Simulation summary

With r2SCAN, we obtain for Ni<sub>3</sub>In<sub>2</sub>S<sub>2</sub> shandite a bulk modulus B of 87 GPa.

Calculations on α-SrCN<sub>2</sub> with r2SCAN+rVV10 yield a bulk modulus B of 58 GPa.

With r2SCAN, we obtain for Ta<sub>2</sub>BeSi [P2<sub>1</sub>/m, No. 11] a bulk modulus B of 216 GPa.

With r2SCAN, we obtain for NiTaO4 [Cmmm] a bulk modulus B of 195 GPa.

Calculations on Ca<sub>5</sub>V<sub>3</sub>O<sub>12</sub> [P2<sub>1</sub>2<sub>1</sub>2<sub>1</sub>, No. 19] with r2SCAN+U yield a bulk modulus B of 57 GPa.

Calculations on Ba<sub>3</sub>Sc<sub>2</sub>F<sub>12</sub> [P4/mbm, No. 127] with r2SCAN yield a bulk modulus B of 67 GPa.

With r2SCAN, we obtain for ThZn<sub>3</sub> [P6<sub>3</sub>/mmc, No. 194] a bulk modulus B of 90 GPa.

With r2SCAN, we obtain for Sr2Au6Ga3 [R-3c] a bulk modulus B of 89 GPa.

Calculations on Hf3ZrC2 [R-3m] with r2SCAN yield a bulk modulus B of 147 GPa.

Calculations on ScWO<sub>4</sub> [Cmmm, No. 65] with r2SCAN+U yield a bulk modulus B of 218 GPa.

Calculations on Cu<sub>2</sub>InAlSe<sub>3</sub>S [P1, No. 1] with r2SCAN yield a bulk modulus B of 69 GPa.

With r2SCAN, we obtain for NbVSi<sub>4</sub> [P2, No. 3] a bulk modulus B of 184 GPa.

With r2SCAN+rVV10, we obtain for BiScO3 [R3c] a bulk modulus B of 101 GPa.

With r2SCAN, we obtain for Ni3Zn22 [C2/m] a bulk modulus B of 109 GPa.

Calculations on Ca2PtSi2 [Immm] with r2SCAN yield a bulk modulus B of 82 GPa.

Calculations on orthorhombic perovskite CdHfO<sub>3</sub> with r2SCAN yield a bulk modulus B of 189 GPa.

Calculations on MgHgSn<sub>2</sub>As<sub>4</sub> [I-4, No. 82] with r2SCAN+rVV10 yield a bulk modulus B of 56 GPa.

Calculations on Ba<sub>3</sub>PdSb<sub>2</sub> [Pnma, No. 62] with r2SCAN yield a bulk modulus B of 32 GPa.

Calculations on YMgSb [I4/mmm] with r2SCAN+rVV10 yield a bulk modulus B of 67 GPa.

With r2SCAN+rVV10, we obtain for CaAgSb [Pnma, No. 62] a bulk modulus B of 59 GPa.

With r2SCAN, we obtain for Co<sub>5</sub>Sn<sub>7</sub> [I4mm, No. 107] a bulk modulus B of 98 GPa.

With r2SCAN, we obtain for Be4Te3Se [I-42m] a bulk modulus B of 64 GPa.

With r2SCAN, we obtain for LuSnSbO<sub>6</sub> [P312, No. 149] a bulk modulus B of 187 GPa.

Calculations on Rh<sub>3</sub>Zn<sub>5</sub> [Cmmm, No. 65] with r2SCAN yield a bulk modulus B of 168 GPa.